At the transition-state theory on rev-vdW-DF2//r2SCAN+rVV10 level, trimethylaluminium adsorbed on a full inhibitor layer of bis(dimethylamino)dimethylsilane (bound by SiMe2(NMe2)2 → SiC6H17N2* + ½ H2; 1.9 per nm²), less one molecule per cell, on bare Ru(0001) surface (supercell area of 1.57 nm²) (remark: not checked against measurements; with estimated vibrations) shows an Arrhenius Ea for molecular desorption at 250 °C of 1.66 eV, a log10 of the rate coefficient for molecular desorption in s⁻¹ at 150 °C of -1.3, a log10 of the rate coefficient for molecular desorption in s⁻¹ at 250 °C of 2.5 and a log10 of the rate coefficient for molecular desorption in s⁻¹ at 350 °C of 5.1.
According to r2SCAN+rVV10, AlMe2Cl adsorbed on α-cristobalite SiO2(101) with 4.9 single silanols per nm² (molecular adsorbate, areal density 0.61 nm⁻²) has a surface deformation energy of 0.44 eV, an adsorbate preparation energy of 0.36 eV, an adsorbate-surface interaction energy E_int at the adsorbed geometry of -2.25 eV and an Ec^nl contribution to E_ads of -0.25 eV.